DFT results

| crystal | symmetry | method | result |
|---|---|---|---|
| CaPd6Ag6 | Immm | r2SCAN | distance between nearest palladium atoms 2.66 Å; minimum Pd–Ag interatomic distance 2.70 Å; distance between nearest silver atoms 2.75 Å; minimum Ca–Ag interatomic distance 3.22 Å |
| Na5NbO5 | C2/c, monoclinic | r2SCAN | elastic stiffness constant C44 36.4 GPa; elastic stiffness constant C55 42.1 GPa; elastic stiffness constant C66 32.7 GPa; elastic stiffness constant C15 0.6 GPa; elastic stiffness constant C25 -11.0 GPa; elastic stiffness constant C35 -1.6 GPa |
| Tl3Mo10O30 | C2/m, monoclinic | r2SCAN+U | DOS at E_F 0.013 per eV per atom |
| BaSnTe2 | P21/c, monoclinic | r2SCAN+rVV10 | formation energy -1.17 eV/atom |